Relaxed structures from a DFT study of Nb on Si's site at the threading edge (a-type) dislocation in SiC (P63mc)

They can include metastable forms and reference structures, such as a clean host or a free molecule. Learned potentials proposed many of the starting structures, and made any amorphous part.

The defect in the dipole's cell (C240NbSi239, charge -1), relaxed in r2SCAN:
480
Lattice="13.9724 -16.1839 0.0157 16.7774 16.1839 -0.0009 0 0 10.0766" pbc="T T T"
Si 22.874 -5.733 0.016
Si 3.004 -3.272 0.006
Si 8.902 -3.33 0.008
Si 24.553 -3.039 0.027
Si 21.294 -2.913 0.028
Si 9.949 -0.523 0.005
Si 26.488 -0.399 0.033
Si 29.588 -0.439 0.017
Si 4.049 2.108 0.011
Si 7.652 2.098 0.022
Si 25.463 2.323 0.013
Si 28.488 2.258 0.013
Si 12.036 10.413 -0.001
Si 16.804 13.046 0.002
Si 13.733 13.083 0.004
Si 4.804 -0.774 0.077
Si 7.11 -0.802 0.111
Si 19.167 -0.253 0.077
Si 23.311 -0.278 0.093
C 5.955 -3.473 1.849
C 19.738 2.59 1.825
C 14.845 -13.966 1.902
C 13.498 -11.273 1.899
C 16.628 -11.315 1.908
C 10.434 -11.241 1.891
C 9.002 -8.584 1.883
C 12.039 -8.601 1.893
C 15.116 -8.589 1.9
C 18.229 -8.574 1.906
C 21.331 -8.545 1.909
C 7.482 -6.007 1.876
C 10.503 -5.959 1.887
C 13.528 -5.904 1.894
C 16.613 -5.849 1.899
C 19.74 -5.754 1.911
C 22.884 -5.743 1.912
C 8.904 -3.363 1.884
C 3.018 -3.266 1.888
C 11.849 -3.223 1.895
C 14.879 -3.167 1.895
C 18.002 -3.065 1.9
C 24.582 -3.061 1.92
C 21.288 -2.972 1.906
C 7.292 -0.759 1.937
C 4.673 -0.684 1.926
C 1.833 -0.494 1.877
C 10.031 -0.544 1.885
C 12.969 -0.457 1.888
C 15.978 -0.397 1.889
C 26.525 -0.407 1.917
C 29.588 -0.443 1.903
C 19.007 -0.173 1.945
C 4.108 2.095 1.897
C 7.51 2.058 1.903
C 10.781 2.214 1.892
C 13.887 2.297 1.88
C 25.509 2.332 1.889
C 28.518 2.255 1.897
C 16.864 2.39 1.856
C 22.634 2.55 1.85
C 5.82 4.813 1.893
C 8.979 4.885 1.9
C 12.105 4.975 1.89
C 15.161 5.036 1.878
C 18.156 5.113 1.867
C 21.184 5.145 1.871
C 24.206 5.051 1.877
C 10.466 7.675 1.893
C 13.56 7.701 1.887
C 16.608 7.72 1.879
C 19.648 7.695 1.875
C 22.724 7.654 1.875
C 21.197 10.217 1.873
C 18.173 10.332 1.882
C 12.045 10.395 1.892
C 15.132 10.38 1.886
C 16.811 13.032 1.889
C 13.751 13.066 1.894
C 23.427 -0.246 1.96
Si 13.208 -14.859 2.53
Si 11.92 -12.159 2.527
Si 15.017 -12.184 2.525
Si 10.501 -9.486 2.525
Si 13.565 -9.493 2.526
Si 16.669 -9.497 2.526
Si 19.788 -9.511 2.525
Si 9.001 -6.855 2.523
Si 5.945 -6.818 2.52
Si 12.029 -6.835 2.524
Si 15.092 -6.786 2.524
Si 18.207 -6.723 2.526
Si 21.32 -6.678 2.53
Si 4.445 -4.251 2.515
Si 7.452 -4.294 2.515
Si 10.42 -4.21 2.521
Si 13.409 -4.117 2.523
Si 16.503 -4.035 2.522
Si 26.111 -3.992 2.539
Si 19.704 -3.876 2.527
Si 22.906 -3.879 2.547
Si 5.974 -1.775 2.511
Si 8.726 -1.618 2.521
Si 3.187 -1.505 2.534
Si 11.571 -1.437 2.519
Si 14.561 -1.376 2.515
Si 17.655 -1.263 2.516
Si 27.989 -1.341 2.538
Si 5.718 0.971 2.47
Si 9.292 1.179 2.504
Si 2.369 1.254 2.506
Si 12.447 1.319 2.511
Si 15.485 1.385 2.507
Si 26.922 1.362 2.532
Si 18.422 1.536 2.486
Si 23.941 1.474 2.521
Si 21.17 1.682 2.504
Si 4.21 3.912 2.501
Si 7.423 3.895 2.5
Si 10.597 4.019 2.509
Si 13.687 4.087 2.51
Si 25.653 4.086 2.523
Si 16.706 4.154 2.503
Si 22.667 4.24 2.519
Si 19.685 4.279 2.505
Si 8.928 6.724 2.515
Si 12.034 6.78 2.516
Si 15.1 6.81 2.514
Si 18.126 6.841 2.513
Si 21.18 6.849 2.518
Si 24.236 6.772 2.52
Si 19.661 9.415 2.519
Si 10.467 9.505 2.518
Si 13.578 9.49 2.518
Si 16.634 9.473 2.518
Si 18.261 12.079 2.521
Si 15.245 12.151 2.521
Si 17.057 14.806 2.519
Si 24.849 -1.272 2.554
Nb 21.255 -0.889 2.813
C 5.957 -1.863 4.328
C 21.095 1.622 4.33
C 13.259 -14.864 4.43
C 11.941 -12.167 4.423
C 15.035 -12.187 4.425
C 10.506 -9.498 4.416
C 13.572 -9.499 4.422
C 16.675 -9.497 4.428
C 19.79 -9.524 4.435
C 9 -6.872 4.406
C 5.942 -6.829 4.401
C 12.027 -6.848 4.416
C 15.089 -6.792 4.425
C 18.211 -6.721 4.434
C 21.323 -6.694 4.439
C 4.441 -4.279 4.387
C 7.454 -4.325 4.391
C 10.416 -4.238 4.405
C 13.389 -4.133 4.418
C 16.491 -4.041 4.428
C 26.156 -4.015 4.441
C 19.729 -3.84 4.443
C 8.753 -1.696 4.401
C 3.232 -1.527 4.408
C 11.53 -1.465 4.414
C 14.512 -1.399 4.411
C 28.06 -1.357 4.433
C 17.598 -1.286 4.404
C 24.985 -1.311 4.442
C 5.658 1.054 4.415
C 9.262 1.176 4.421
C 2.408 1.259 4.418
C 12.387 1.307 4.416
C 15.413 1.371 4.409
C 23.986 1.431 4.418
C 26.975 1.351 4.427
C 18.308 1.582 4.382
C 4.213 3.922 4.411
C 7.412 3.867 4.414
C 10.581 4.006 4.414
C 13.664 4.072 4.411
C 25.665 4.066 4.419
C 16.675 4.155 4.402
C 22.659 4.196 4.398
C 19.664 4.278 4.386
C 8.922 6.706 4.419
C 12.032 6.763 4.416
C 15.093 6.802 4.409
C 18.12 6.837 4.398
C 21.178 6.838 4.396
C 24.232 6.755 4.406
C 19.66 9.404 4.397
C 10.486 9.472 4.423
C 13.591 9.477 4.416
C 16.642 9.466 4.406
C 15.278 12.139 4.413
C 18.282 12.069 4.401
C 17.114 14.79 4.414
C 22.985 -3.976 4.457
C 22.02 -1.282 4.517
Si 14.874 -13.972 5.049
Si 10.438 -11.26 5.047
Si 13.508 -11.282 5.045
Si 16.634 -11.316 5.041
Si 8.996 -8.606 5.043
Si 12.039 -8.614 5.044
Si 15.116 -8.594 5.044
Si 18.233 -8.575 5.045
Si 21.331 -8.552 5.047
Si 7.477 -6.03 5.042
Si 10.495 -5.98 5.043
Si 13.519 -5.914 5.043
Si 16.609 -5.85 5.045
Si 19.759 -5.739 5.047
Si 5.951 -3.52 5.046
Si 8.895 -3.42 5.048
Si 3.044 -3.282 5.035
Si 11.823 -3.241 5.041
Si 14.855 -3.175 5.04
Si 17.999 -3.054 5.046
Si 4.789 -0.701 5.002
Si 12.909 -0.471 5.043
Si 15.914 -0.394 5.038
Si 18.872 -0.074 4.992
Si 7.5 2.016 5.038
Si 4.106 2.11 5.022
Si 10.755 2.207 5.036
Si 13.846 2.28 5.037
Si 16.806 2.396 5.041
Si 22.574 2.424 5.018
Si 19.725 2.541 5.011
Si 5.819 4.803 5.03
Si 8.971 4.864 5.027
Si 12.095 4.96 5.032
Si 15.147 5.027 5.033
Si 24.192 5.011 5.041
Si 18.15 5.098 5.03
Si 21.177 5.109 5.024
Si 22.717 7.635 5.038
Si 10.472 7.656 5.034
Si 13.563 7.691 5.035
Si 16.611 7.711 5.034
Si 19.648 7.68 5.034
Si 21.195 10.2 5.039
Si 18.184 10.322 5.035
Si 12.064 10.381 5.039
Si 15.147 10.372 5.037
Si 16.846 13.023 5.038
Si 13.793 13.058 5.039
Si 22.911 -5.781 5.053
Si 24.64 -3.079 5.059
Si 21.457 -2.976 5.076
Si 7.267 -1.018 5.096
Si 9.964 -0.562 5.062
Si 1.911 -0.503 5.058
Si 29.653 -0.453 5.058
Si 26.599 -0.42 5.055
Si 23.541 -0.323 5.066
Si 28.547 2.241 5.052
Si 25.518 2.294 5.055
C 14.865 -13.966 6.944
C 13.504 -11.27 6.935
C 16.627 -11.309 6.936
C 10.44 -11.244 6.932
C 9.005 -8.577 6.923
C 12.04 -8.595 6.931
C 15.116 -8.586 6.937
C 18.233 -8.58 6.944
C 21.333 -8.553 6.947
C 7.483 -5.997 6.916
C 10.494 -5.945 6.924
C 13.521 -5.897 6.933
C 16.613 -5.849 6.941
C 19.75 -5.749 6.946
C 5.952 -3.498 6.907
C 3.037 -3.278 6.905
C 8.87 -3.349 6.914
C 11.816 -3.218 6.925
C 14.862 -3.165 6.931
C 18.004 -3.07 6.942
C 5.131 -0.784 6.876
C 6.772 -0.808 6.889
C 2.034 -0.508 6.94
C 9.808 -0.548 6.939
C 12.875 -0.466 6.93
C 15.917 -0.412 6.923
C 26.604 -0.414 6.949
C 29.678 -0.449 6.946
C 18.957 -0.307 6.857
C 23.576 -0.325 6.946
C 4.107 2.113 6.926
C 7.587 2.089 6.935
C 10.798 2.228 6.932
C 13.879 2.292 6.928
C 25.524 2.306 6.94
C 28.543 2.25 6.941
C 16.867 2.362 6.923
C 22.629 2.543 6.887
C 19.745 2.577 6.883
C 5.83 4.794 6.932
C 8.996 4.898 6.923
C 12.111 4.983 6.925
C 15.165 5.032 6.92
C 18.159 5.119 6.908
C 24.206 5.058 6.917
C 21.181 5.174 6.894
C 10.47 7.679 6.93
C 13.566 7.705 6.926
C 16.612 7.727 6.917
C 19.646 7.711 6.909
C 22.723 7.672 6.913
C 21.194 10.225 6.912
C 18.179 10.339 6.915
C 12.05 10.398 6.934
C 15.142 10.387 6.925
C 16.843 13.035 6.921
C 13.774 13.069 6.93
C 22.88 -5.746 6.955
C 24.593 -3.062 6.959
C 21.313 -2.888 6.973
Si 4.576 -2.492 7.546
Si 19.516 -2.062 7.549
Si 20.124 0.892 7.537
Si 18.258 3.385 7.547
Si 21.196 3.476 7.54
Si 16.519 -13.111 7.57
Si 13.354 -13.048 7.57
Si 11.989 -10.367 7.566
Si 15.081 -10.389 7.565
Si 18.227 -10.433 7.566
Si 8.962 -10.313 7.564
Si 7.487 -7.713 7.562
Si 10.521 -7.702 7.564
Si 13.567 -7.688 7.564
Si 16.661 -7.67 7.565
Si 19.775 -7.614 7.567
Si 22.877 -7.59 7.574
Si 5.955 -5.182 7.563
Si 8.961 -5.095 7.566
Si 11.968 -5.003 7.562
Si 15.025 -4.963 7.562
Si 18.136 -4.885 7.563
Si 24.482 -4.862 7.576
Si 21.31 -4.782 7.578
Si 7.34 -2.545 7.569
Si 10.247 -2.329 7.563
Si 13.26 -2.255 7.559
Si 16.335 -2.198 7.558
Si 26.248 -2.186 7.578
Si 23.072 -2.07 7.593
Si 3.754 0.34 7.567
Si 8.09 0.337 7.585
Si 0.557 0.446 7.563
Si 11.239 0.452 7.566
Si 14.304 0.513 7.561
Si 25.164 0.543 7.595
Si 28.206 0.481 7.578
Si 17.318 0.59 7.552
Si 22.342 0.851 7.56
Si 5.839 2.926 7.569
Si 9.129 3.091 7.556
Si 12.284 3.192 7.557
Si 27.072 3.176 7.572
Si 15.326 3.255 7.559
Si 24.126 3.324 7.555
Si 7.389 5.773 7.553
Si 10.523 5.861 7.554
Si 13.616 5.918 7.554
Si 16.644 5.974 7.553
Si 19.66 5.992 7.553
Si 22.713 5.956 7.557
Si 21.187 8.511 7.557
Si 12.019 8.599 7.557
Si 15.096 8.615 7.556
Si 18.141 8.594 7.554
Si 19.725 11.16 7.556
Si 13.628 11.29 7.558
Si 16.699 11.265 7.556
Si 18.419 13.903 7.556
Si 15.374 13.962 7.558
C 8.956 -10.302 9.445
C 7.492 -7.693 9.441
C 5.959 -5.15 9.434
C 8.979 -5.075 9.449
C 4.519 -2.478 9.429
C 7.397 -2.503 9.435
C 3.565 0.368 9.435
C 8.286 0.375 9.441
C 11.346 0.475 9.448
C 17.454 0.604 9.443
C 20.408 0.893 9.428
C 22.035 0.867 9.445
C 15.366 3.275 9.44
C 24.103 3.336 9.425
C 18.294 3.395 9.411
C 21.203 3.533 9.405
C 13.628 5.931 9.449
C 16.654 5.983 9.438
C 19.662 6.015 9.431
C 22.721 5.98 9.434
C 21.192 8.526 9.438
C 15.093 8.624 9.448
C 18.136 8.604 9.442
C 19.711 11.168 9.445
C 16.682 11.276 9.45
C 18.369 13.915 9.447
C 14.433 -15.724 9.462
C 16.492 -13.102 9.473
C 13.321 -13.036 9.465
C 11.979 -10.356 9.458
C 15.072 -10.381 9.467
C 18.228 -10.435 9.473
C 10.524 -7.691 9.451
C 13.569 -7.677 9.461
C 16.665 -7.665 9.467
C 19.773 -7.609 9.473
C 22.875 -7.586 9.477
C 11.984 -4.985 9.457
C 15.041 -4.951 9.46
C 18.146 -4.877 9.466
C 24.466 -4.853 9.477
C 21.305 -4.786 9.475
C 10.296 -2.304 9.452
C 13.308 -2.238 9.456
C 16.38 -2.184 9.46
C 26.197 -2.18 9.479
C 19.563 -2.054 9.477
C 23.004 -2.076 9.502
C 14.393 0.531 9.451
C 28.124 0.493 9.47
C 25.029 0.56 9.486
C 5.844 2.884 9.466
C 9.161 3.107 9.464
C 12.323 3.209 9.454
C 27.039 3.192 9.456
C 7.39 5.772 9.46
C 10.533 5.872 9.458
C 12.016 8.608 9.456
C 13.61 11.298 9.454
C 15.326 13.971 9.453
Si 14.813 -13.962 10.088
Si 13.483 -11.263 10.086
Si 16.611 -11.304 10.087
Si 10.42 -11.234 10.084
Si 8.998 -8.569 10.081
Si 12.036 -8.587 10.082
Si 15.113 -8.579 10.083
Si 18.232 -8.575 10.084
Si 21.333 -8.543 10.088
Si 7.483 -5.975 10.081
Si 10.503 -5.936 10.082
Si 13.533 -5.884 10.081
Si 16.624 -5.836 10.081
Si 19.749 -5.748 10.087
Si 5.951 -3.435 10.064
Si 11.852 -3.198 10.083
Si 14.898 -3.145 10.08
Si 18.035 -3.048 10.079
Si 1.9 -0.497 10.071
Si 12.966 -0.446 10.08
Si 16.028 -0.387 10.08
Si 10.855 2.242 10.077
Si 13.941 2.308 10.072
Si 16.939 2.377 10.058
Si 22.576 2.547 10.072
Si 19.816 2.574 10.053
Si 5.831 4.794 10.07
Si 9.012 4.912 10.077
Si 12.132 4.996 10.074
Si 15.188 5.045 10.069
Si 18.184 5.119 10.068
Si 24.189 5.058 10.078
Si 21.187 5.192 10.078
Si 10.474 7.691 10.074
Si 13.568 7.716 10.073
Si 16.616 7.731 10.073
Si 19.65 7.723 10.076
Si 22.727 7.683 10.077
Si 21.198 10.244 10.077
Si 18.167 10.343 10.077
Si 15.128 10.396 10.076

The defect in the dipole's cell (C240NbSi239, charge -1), relaxed in r2SCAN:
480
Lattice="13.9724 -16.1839 0.0157 16.7774 16.1839 -0.0009 0 0 10.0766" pbc="T T T"
Si 19.753 -5.722 0.014
Si 3.008 -3.277 0.006
Si 8.901 -3.332 0.01
Si 11.85 -3.198 0.009
Si 14.895 -3.143 0.009
Si 18.03 -3.044 0.013
Si 21.317 -2.879 0.016
Si 9.945 -0.522 0.007
Si 16.02 -0.385 0.008
Si 26.508 -0.406 0.014
Si 23.368 -0.296 0.042
Si 4.053 2.112 0.01
Si 7.652 2.103 0.022
Si 22.567 2.52 0.018
Si 21.187 5.175 0.012
Si 16.813 13.041 0.001
Si 4.804 -0.776 0.077
Si 7.109 -0.802 0.111
Si 19.153 -0.265 0.125
C 19.765 2.514 1.85
C 14.851 -13.965 1.899
C 10.43 -11.254 1.889
C 13.498 -11.275 1.898
C 16.632 -11.307 1.907
C 8.995 -8.602 1.885
C 12.036 -8.607 1.893
C 15.116 -8.586 1.901
C 18.236 -8.552 1.907
C 21.333 -8.522 1.909
C 7.481 -6.016 1.877
C 10.499 -5.966 1.888
C 13.526 -5.906 1.897
C 16.613 -5.84 1.902
C 19.76 -5.696 1.913
C 22.889 -5.714 1.908
C 5.955 -3.479 1.85
C 8.901 -3.365 1.886
C 3.022 -3.272 1.888
C 11.844 -3.226 1.897
C 14.873 -3.167 1.9
C 24.628 -3.075 1.904
C 17.995 -3.049 1.905
C 21.374 -2.821 1.904
C 7.284 -0.758 1.939
C 4.672 -0.687 1.926
C 1.839 -0.496 1.875
C 10.02 -0.543 1.886
C 12.947 -0.456 1.889
C 15.924 -0.396 1.888
C 26.566 -0.417 1.901
C 29.604 -0.447 1.897
C 23.54 -0.32 1.91
C 4.113 2.098 1.896
C 7.509 2.062 1.904
C 10.775 2.219 1.893
C 28.524 2.249 1.892
C 13.876 2.298 1.881
C 25.511 2.307 1.881
C 16.846 2.391 1.865
C 22.596 2.466 1.88
C 5.822 4.824 1.893
C 8.978 4.896 1.9
C 12.102 4.98 1.89
C 15.161 5.032 1.882
C 24.19 5.015 1.882
C 18.168 5.083 1.875
C 21.185 5.114 1.88
C 22.722 7.637 1.879
C 10.466 7.688 1.892
C 13.565 7.697 1.887
C 16.616 7.706 1.882
C 19.653 7.678 1.88
C 21.2 10.207 1.875
C 18.179 10.321 1.883
C 12.059 10.388 1.887
C 15.142 10.371 1.885
C 16.822 13.026 1.887
C 13.771 13.058 1.888
C 18.874 -0.167 1.955
Si 13.216 -14.862 2.526
Si 11.921 -12.164 2.524
Si 15.021 -12.182 2.523
Si 10.498 -9.497 2.524
Si 13.566 -9.493 2.526
Si 16.674 -9.485 2.526
Si 19.791 -9.494 2.525
Si 8.997 -6.868 2.524
Si 5.946 -6.832 2.523
Si 12.027 -6.839 2.525
Si 15.093 -6.781 2.526
Si 18.216 -6.691 2.528
Si 21.323 -6.647 2.529
Si 4.448 -4.259 2.516
Si 7.452 -4.301 2.516
Si 10.417 -4.214 2.523
Si 13.406 -4.118 2.526
Si 16.502 -4.025 2.528
Si 26.139 -4.006 2.532
Si 22.947 -3.854 2.53
Si 19.716 -3.784 2.535
Si 5.971 -1.779 2.511
Si 8.719 -1.618 2.522
Si 3.19 -1.51 2.533
Si 11.558 -1.437 2.521
Si 14.533 -1.375 2.522
Si 17.59 -1.252 2.532
Si 24.942 -1.302 2.532
Si 28.018 -1.349 2.53
Si 5.726 0.967 2.469
Si 9.29 1.183 2.505
Si 2.376 1.254 2.504
Si 12.439 1.32 2.513
Si 15.47 1.38 2.512
Si 23.954 1.447 2.519
Si 26.934 1.353 2.526
Si 18.392 1.522 2.5
Si 21.148 1.485 2.547
Si 4.214 3.918 2.5
Si 7.423 3.902 2.5
Si 10.594 4.024 2.509
Si 13.684 4.087 2.513
Si 16.702 4.145 2.513
Si 25.649 4.067 2.52
Si 19.696 4.231 2.516
Si 22.652 4.184 2.527
Si 8.928 6.737 2.514
Si 24.229 6.746 2.522
Si 12.034 6.784 2.515
Si 15.103 6.802 2.516
Si 18.134 6.819 2.519
Si 21.182 6.824 2.524
Si 19.666 9.401 2.521
Si 10.472 9.518 2.515
Si 13.587 9.482 2.517
Si 16.642 9.46 2.519
Si 15.26 12.142 2.518
Si 18.269 12.07 2.521
Si 17.069 14.801 2.515
Si 21.77 -0.886 2.561
C 5.956 -1.866 4.329
C 13.257 -14.867 4.426
C 11.94 -12.172 4.42
C 15.037 -12.186 4.423
C 10.505 -9.507 4.416
C 13.573 -9.5 4.422
C 16.678 -9.489 4.428
C 19.793 -9.511 4.434
C 8.999 -6.881 4.408
C 12.027 -6.852 4.417
C 5.945 -6.836 4.403
C 15.091 -6.787 4.427
C 18.215 -6.705 4.435
C 21.324 -6.667 4.437
C 4.443 -4.284 4.388
C 7.454 -4.33 4.393
C 10.414 -4.241 4.407
C 13.388 -4.132 4.421
C 16.489 -4.028 4.434
C 26.159 -4.009 4.434
C 22.969 -3.904 4.444
C 19.722 -3.812 4.445
C 8.752 -1.696 4.402
C 3.232 -1.531 4.408
C 11.529 -1.464 4.417
C 14.516 -1.388 4.419
C 28.048 -1.358 4.426
C 17.604 -1.251 4.403
C 24.932 -1.304 4.426
C 5.659 1.053 4.414
C 9.261 1.179 4.422
C 2.409 1.258 4.416
C 12.386 1.309 4.418
C 26.965 1.345 4.421
C 15.415 1.368 4.411
C 23.955 1.421 4.409
C 18.345 1.582 4.394
C 21.046 1.591 4.405
C 4.216 3.927 4.41
C 7.413 3.874 4.414
C 10.579 4.011 4.414
C 13.661 4.073 4.413
C 16.678 4.143 4.41
C 25.658 4.052 4.415
C 22.648 4.177 4.406
C 19.663 4.306 4.394
C 8.921 6.72 4.418
C 24.23 6.74 4.408
C 12.028 6.773 4.415
C 15.094 6.798 4.411
C 18.118 6.836 4.403
C 21.182 6.836 4.401
C 19.663 9.397 4.399
C 10.478 9.5 4.421
C 13.593 9.477 4.414
C 16.644 9.462 4.407
C 15.282 12.137 4.411
C 18.286 12.064 4.401
C 17.113 14.787 4.412
C 21.662 -1.107 4.458
Nb 19.521 -0.231 4.819
Si 14.875 -13.972 5.046
Si 10.434 -11.269 5.044
Si 13.508 -11.283 5.043
Si 16.636 -11.312 5.039
Si 8.993 -8.615 5.044
Si 12.038 -8.617 5.044
Si 15.118 -8.59 5.044
Si 18.236 -8.562 5.045
Si 21.332 -8.535 5.046
Si 7.479 -6.035 5.043
Si 10.494 -5.984 5.044
Si 13.518 -5.912 5.045
Si 16.61 -5.838 5.048
Si 19.756 -5.715 5.045
Si 22.902 -5.739 5.048
Si 5.952 -3.524 5.047
Si 8.895 -3.421 5.049
Si 3.046 -3.286 5.035
Si 11.821 -3.241 5.043
Si 14.85 -3.163 5.042
Si 4.789 -0.703 5.001
Si 12.915 -0.472 5.045
Si 15.962 -0.401 5.03
Si 26.577 -0.423 5.046
Si 23.433 -0.322 5.023
Si 7.503 2.02 5.038
Si 4.11 2.112 5.021
Si 10.756 2.21 5.037
Si 28.543 2.237 5.047
Si 13.852 2.277 5.038
Si 25.501 2.282 5.047
Si 16.827 2.365 5.04
Si 22.541 2.413 5.029
Si 19.708 2.586 5.026
Si 5.821 4.812 5.029
Si 8.971 4.872 5.026
Si 12.095 4.964 5.032
Si 15.15 5.019 5.036
Si 24.183 4.996 5.042
Si 18.143 5.099 5.037
Si 21.178 5.111 5.034
Si 22.719 7.629 5.041
Si 10.468 7.672 5.032
Si 13.565 7.69 5.035
Si 16.611 7.708 5.037
Si 19.649 7.673 5.037
Si 21.197 10.193 5.04
Si 18.187 10.316 5.036
Si 12.068 10.387 5.036
Si 15.151 10.369 5.037
Si 16.85 13.019 5.036
Si 13.798 13.057 5.035
Si 24.643 -3.068 5.052
Si 17.99 -3.018 5.053
Si 21.406 -2.91 5.054
Si 7.266 -1.02 5.097
Si 9.964 -0.561 5.063
Si 1.912 -0.505 5.056
Si 29.649 -0.455 5.053
C 14.866 -13.967 6.941
C 10.437 -11.251 6.93
C 13.503 -11.271 6.934
C 16.629 -11.304 6.935
C 9.003 -8.585 6.924
C 12.038 -8.599 6.931
C 15.116 -8.584 6.937
C 18.235 -8.569 6.944
C 21.334 -8.538 6.946
C 7.484 -6.002 6.917
C 10.493 -5.949 6.926
C 13.52 -5.897 6.935
C 16.613 -5.843 6.944
C 19.752 -5.73 6.947
C 5.953 -3.501 6.908
C 8.87 -3.35 6.915
C 3.04 -3.283 6.905
C 11.814 -3.218 6.928
C 14.86 -3.163 6.935
C 24.603 -3.062 6.95
C 5.131 -0.785 6.876
C 6.771 -0.808 6.889
C 2.036 -0.51 6.938
C 9.807 -0.547 6.941
C 12.875 -0.465 6.932
C 29.679 -0.452 6.941
C 15.924 -0.417 6.921
C 26.598 -0.421 6.935
C 18.97 -0.34 6.859
C 23.537 -0.338 6.911
C 4.109 2.116 6.925
C 7.587 2.093 6.935
C 10.797 2.231 6.933
C 28.54 2.246 6.935
C 13.879 2.292 6.928
C 25.514 2.297 6.932
C 16.873 2.352 6.927
C 22.622 2.535 6.897
C 19.74 2.583 6.908
C 5.831 4.803 6.931
C 8.995 4.906 6.922
C 12.111 4.987 6.925
C 15.167 5.028 6.924
C 24.203 5.047 6.921
C 18.158 5.114 6.917
C 21.182 5.168 6.904
C 10.47 7.689 6.928
C 13.568 7.704 6.926
C 16.614 7.723 6.92
C 19.648 7.704 6.913
C 22.724 7.665 6.917
C 21.197 10.219 6.913
C 18.183 10.333 6.916
C 12.056 10.399 6.93
C 15.147 10.383 6.924
C 16.848 13.031 6.92
C 13.782 13.066 6.924
C 22.882 -5.726 6.95
C 18.003 -3.064 6.953
C 21.318 -2.878 6.964
Si 4.578 -2.495 7.546
Si 17.33 0.578 7.541
Si 16.522 -13.108 7.568
Si 13.354 -13.05 7.566
Si 11.986 -10.371 7.564
Si 15.081 -10.387 7.564
Si 18.229 -10.423 7.566
Si 8.958 -10.322 7.565
Si 7.487 -7.718 7.564
Si 10.518 -7.706 7.565
Si 13.565 -7.688 7.564
Si 16.661 -7.663 7.566
Si 19.777 -7.598 7.567
Si 22.878 -7.577 7.57
Si 5.956 -5.186 7.564
Si 8.961 -5.097 7.568
Si 11.966 -5.004 7.563
Si 15.022 -4.959 7.564
Si 18.132 -4.876 7.567
Si 24.491 -4.859 7.569
Si 21.314 -4.762 7.575
Si 7.341 -2.546 7.57
Si 10.246 -2.329 7.564
Si 13.258 -2.254 7.562
Si 16.332 -2.193 7.564
Si 26.256 -2.192 7.568
Si 19.523 -2.075 7.578
Si 23.076 -2.079 7.575
Si 3.757 0.341 7.566
Si 8.09 0.339 7.585
Si 0.56 0.445 7.559
Si 11.239 0.453 7.567
Si 14.309 0.511 7.559
Si 25.151 0.533 7.562
Si 28.206 0.477 7.568
Si 22.328 0.847 7.568
Si 20.113 0.891 7.556
Si 5.841 2.932 7.568
Si 9.129 3.096 7.556
Si 12.285 3.193 7.557
Si 15.329 3.247 7.559
Si 27.067 3.168 7.565
Si 24.118 3.314 7.561
Si 18.253 3.38 7.564
Si 21.193 3.471 7.559
Si 7.39 5.783 7.552
Si 10.524 5.867 7.553
Si 13.619 5.915 7.556
Si 22.713 5.949 7.563
Si 16.645 5.968 7.559
Si 19.659 5.985 7.56
Si 21.189 8.504 7.56
Si 12.024 8.6 7.555
Si 15.1 8.611 7.557
Si 18.144 8.588 7.557
Si 19.728 11.155 7.556
Si 13.636 11.287 7.555
Si 16.705 11.26 7.555
Si 18.423 13.9 7.555
Si 15.381 13.959 7.554
C 8.95 -10.314 9.447
C 7.49 -7.701 9.444
C 5.96 -5.154 9.435
C 4.521 -2.48 9.429
C 7.397 -2.504 9.436
C 3.568 0.37 9.434
C 8.282 0.378 9.442
C 11.34 0.477 9.449
C 14.387 0.531 9.449
C 17.456 0.599 9.442
C 15.368 3.27 9.442
C 24.094 3.316 9.435
C 18.3 3.382 9.429
C 21.205 3.513 9.423
C 13.631 5.928 9.45
C 16.659 5.974 9.444
C 19.666 6.003 9.439
C 22.719 5.967 9.439
C 21.194 8.518 9.441
C 15.099 8.618 9.449
C 18.141 8.596 9.445
C 19.715 11.162 9.446
C 16.69 11.27 9.449
C 18.375 13.912 9.446
C 15.337 13.967 9.449
C 14.438 -15.725 9.459
C 16.495 -13.098 9.471
C 13.322 -13.038 9.461
C 11.976 -10.361 9.457
C 15.072 -10.38 9.466
C 18.229 -10.424 9.473
C 10.52 -7.697 9.453
C 13.566 -7.679 9.462
C 16.664 -7.659 9.468
C 19.776 -7.589 9.475
C 22.878 -7.57 9.474
C 8.977 -5.079 9.451
C 11.98 -4.988 9.459
C 15.038 -4.949 9.463
C 18.144 -4.87 9.469
C 24.479 -4.855 9.469
C 21.313 -4.758 9.482
C 10.294 -2.304 9.454
C 13.304 -2.238 9.459
C 16.378 -2.183 9.465
C 26.215 -2.186 9.468
C 19.572 -2.059 9.5
C 23.034 -2.081 9.477
C 25.042 0.548 9.458
C 28.132 0.488 9.46
C 22.047 0.84 9.456
C 20.415 0.861 9.452
C 5.845 2.892 9.466
C 9.159 3.114 9.464
C 12.321 3.212 9.454
C 27.038 3.183 9.451
C 7.39 5.786 9.46
C 10.533 5.879 9.458
C 12.022 8.607 9.453
C 13.62 11.293 9.451
Si 14.817 -13.961 10.085
Si 13.483 -11.264 10.084
Si 16.613 -11.298 10.086
Si 10.417 -11.242 10.082
Si 8.995 -8.579 10.083
Si 12.033 -8.591 10.083
Si 15.112 -8.576 10.083
Si 18.235 -8.56 10.085
Si 21.333 -8.527 10.087
Si 7.483 -5.982 10.082
Si 10.501 -5.941 10.083
Si 13.531 -5.884 10.083
Si 16.622 -5.83 10.083
Si 22.88 -5.718 10.087
Si 5.952 -3.438 10.065
Si 24.578 -3.047 10.088
Si 1.906 -0.498 10.069
Si 12.962 -0.444 10.082
Si 29.599 -0.442 10.088
Si 10.853 2.245 10.078
Si 13.939 2.306 10.073
Si 25.465 2.311 10.079
Si 28.492 2.254 10.083
Si 16.939 2.365 10.067
Si 19.821 2.547 10.075
Si 5.832 4.804 10.07
Si 9.011 4.921 10.076
Si 12.132 4.998 10.074
Si 15.19 5.038 10.073
Si 24.184 5.041 10.082
Si 18.188 5.105 10.078
Si 10.476 7.698 10.072
Si 13.573 7.711 10.073
Si 16.622 7.721 10.076
Si 19.653 7.711 10.08
Si 22.726 7.671 10.081
Si 21.201 10.236 10.079
Si 18.173 10.335 10.078
Si 12.047 10.408 10.071
Si 15.137 10.388 10.075
Si 13.749 13.076 10.075
